Calculated properties

Mg₂Hg₄S₂Te₃Se in P1 by DFT-r2SCAN -> volume per atom 30.2 Å³/atom
W₂Se₃Te in P2/m, As_Te, substituted fraction x = 1/4 by DSH -> calculated HOMO-LUMO gap 0.000 eV
Mo5S7SeTe2, I substituting for Te (site 2 of 2) in a sheet, 25% I by DFT-HSE06 -> calculated largest energy gap near the Fermi level 1.249 eV, calculated HOMO-LUMO gap 0.000 eV, net spin magnetic moment per cell 1 μB, largest single-site spin moment (m_max) 0.428 μB
Sr₂InAuN₂ in P4mm by DFT-r2SCAN -> volume per atom 19.4 Å³/atom
SnGe₉Si₆ in R3m, neutral V_Ge (site 5 of 9), 48-atom cell, chemical potentials of the pure elements by DFT-PBEsol (remark: doubtful) -> energy of formation 2.31 eV
CoAg₂Cu in R3m, (112̄0) surface plane, thickness t = 6.8 Å by DFT-HSE06 -> net spin moment 0.49 μB per atom
CoAuSn₆ in R3̄, Ni_Co, substituted fraction x = 1/4 by r2SCAN-L -> electronic DOS in a window of about ±0.4 eV centered on the Fermi energy 0.475 states/eV per atom
WCr2 in P63/mmc, (10-10) surface, 8.2 Å film by DFT-PBEsol -> E_vac − E_F 4.59 eV